[r2SCAN + SOC] LiPdF3 (No. 71): VB spin splitting = 0.00 meV, k-linear spin-splitting coefficient of the valence band = 0.00 eV Å, SOC-induced conduction-band spin splitting = 0.00 meV, k-linear conduction-band spin-splitting coefficient = 0.00 eV Å
[r2SCAN + SOC] NaP15 (No. 2): VB spin splitting = 0.00 meV, k-linear spin-splitting coefficient of the valence band = 0.00 eV Å, SOC-induced conduction-band spin splitting = 0.00 meV, k-linear conduction-band spin-splitting coefficient = 0.00 eV Å
[r2SCAN + SOC] C10H7ClN2O2 (P21): VB spin splitting = 0.00 meV, SOC-induced conduction-band spin splitting = 0.00 meV
[r2SCAN + SOC] Rb2LiAlF6 (R-3m): VB spin splitting = 0.00 meV, k-linear spin-splitting coefficient of the valence band = 0.00 eV Å, SOC-induced conduction-band spin splitting = 0.00 meV, k-linear conduction-band spin-splitting coefficient = 0.00 eV Å
[r2SCAN + SOC] Bi3TiSbO9 (No. 4): VB spin splitting = 8 meV, SOC-induced conduction-band spin splitting = 30 meV, k-linear conduction-band spin-splitting coefficient = 0.35 eV Å
[r2SCAN + SOC] K2LiCoH6 (P-3m1): VB spin splitting = 0.00 meV, k-linear spin-splitting coefficient of the valence band = 0.00 eV Å, SOC-induced conduction-band spin splitting = 0.00 meV, k-linear conduction-band spin-splitting coefficient = 0.00 eV Å
[r2SCAN + SOC] Cs2KBi2Br9 (No. 164): VB spin splitting = 0.00 meV, k-linear spin-splitting coefficient of the valence band = 0.00 eV Å, SOC-induced conduction-band spin splitting = 0.00 meV, k-linear conduction-band spin-splitting coefficient = 0.00 eV Å
[r2SCAN + SOC] C18H6F18N2 (No. 2): VB spin splitting = 0.00 meV, k-linear spin-splitting coefficient of the valence band = 0.00 eV Å, SOC-induced conduction-band spin splitting = 0.00 meV, k-linear conduction-band spin-splitting coefficient = 0.00 eV Å
[r2SCAN + SOC] FrCuO2 (No. 63): VB spin splitting = 0.00 meV, k-linear spin-splitting coefficient of the valence band = 0.00 eV Å, SOC-induced conduction-band spin splitting = 0.00 meV, k-linear conduction-band spin-splitting coefficient = 0.00 eV Å
[r2SCAN + SOC] RaHgO2 (R-3m): VB spin splitting = 0.00 meV, k-linear spin-splitting coefficient of the valence band = 0.00 eV Å, SOC-induced conduction-band spin splitting = 0.00 meV, k-linear conduction-band spin-splitting coefficient = 0.00 eV Å
[r2SCAN + SOC] C12H12ClNO5 (P21): VB spin splitting = 1 meV, SOC-induced conduction-band spin splitting = 0.00 meV
[r2SCAN + SOC] RbLaBeSe3 (Cmcm): VB spin splitting = 0.00 meV, k-linear spin-splitting coefficient of the valence band = 0.00 eV Å, SOC-induced conduction-band spin splitting = 0.00 meV, k-linear conduction-band spin-splitting coefficient = 0.00 eV Å
[r2SCAN + SOC] C10H12Ag2N2O6S8 (No. 14): VB spin splitting = 0.00 meV, k-linear spin-splitting coefficient of the valence band = 0.00 eV Å, SOC-induced conduction-band spin splitting = 0.00 meV, k-linear conduction-band spin-splitting coefficient = 0.00 eV Å
[r2SCAN + SOC] Ca2SnTe3 (P-3m1): VB spin splitting = 0.00 meV, k-linear spin-splitting coefficient of the valence band = 0.00 eV Å, SOC-induced conduction-band spin splitting = 0.00 meV, k-linear conduction-band spin-splitting coefficient = 0.00 eV Å
[r2SCAN + SOC] LiGaW2O8 (P2/c): VB spin splitting = 0.00 meV, k-linear spin-splitting coefficient of the valence band = 0.00 eV Å, SOC-induced conduction-band spin splitting = 0.00 meV, k-linear conduction-band spin-splitting coefficient = 0.00 eV Å
[r2SCAN + SOC] Rb2LiCaBr5 (No. 36): VB spin splitting = 0.00 meV, SOC-induced conduction-band spin splitting = 0.00 meV